DFT results

a free-standing (101) film of 8 cation layers cut from polar orthorhombic (Pca21) ZrO2, polar axis c, with 1 H2O taken up on each face per 37 Å² cell; r2SCAN+rVV10 (remark: not checked against measurements; it may have no barrier to the lower form; only metastable); mean bond length of OH bound to 2 cations (at the polarization's negative face) 2.20 Å; mean Bader charge of OH bound to 2 cations (at the polarization's negative face) -0.68 e
vacuum-separated Hf0.5Zr0.5O2 (111) slab containing 3 cation planes and constructed from the non-centrosymmetric orthorhombic structure (space group Pca2_1), polar c axis, layer-by-layer Hf/Zr ordering, OH⁻ and H⁺ adsorbed on the positive and negative faces respectively, each at 1 per 45 Å²; r2SCAN+rVV10 (remark: not checked against measurements); mean bond length of OH bound to 2 cations (at the polarization's negative face) 2.20 Å; mean Bader charge of OH bound to 2 cations (at the polarization's negative face) -0.71 e
5-cation-layer free-standing R3 HfO2(111) slab, indexed on a 5.1 × 5.1 × 5.1 Å cell, with 2 H2O taken up on each face per 44 Å² cell, faces named by its polarization as cut; r2SCAN+rVV10 (remark: not checked against measurements; the film left that phase as it relaxed, and what it became depends on the search); mean bond length of OH bound to 2 cations (at the polarization's negative face) 2.12 Å; mean Bader charge of OH bound to 2 cations (at the polarization's negative face) -0.68 e
unsupported 6-cation-layer slab model of the rutile (P42/mnm) GeO2 (101) surface, 2×1 supercell, 2 HCl adsorbed on each surface per 46 Å² cell; r2SCAN+rVV10 (remark: not checked against measurements); mean bond length of OH bound to 2 cations (at the surface) 1.90 Å; mean Bader charge of OH bound to 2 cations (at the surface) -0.63 e
a free-standing (001) film of 6 cation layers cut from θ (C2/m) Al2O3, indexed on a 11.8 × 2.9 × 5.6 Å cell, 2×1 cell, with 2 NH3 taken up on each face per 34 Å² cell; r2SCAN+rVV10 (remark: not checked against measurements); mean bond length of OH bound to 2 cations (at the surface) 1.85 Å; mean Bader charge of OH bound to 2 cations (at the surface) -0.89 e
unsupported 6-cation-layer slab model of the rutile (P42/mnm) TiO2 (101) surface, 2×1 supercell, 1 H2O adsorbed on each surface per 50 Å² cell; r2SCAN+rVV10 (remark: not checked against measurements); mean bond length of OH bound to 2 cations (at the surface) 2.01 Å; mean Bader charge of OH bound to 2 cations (at the surface) -0.62 e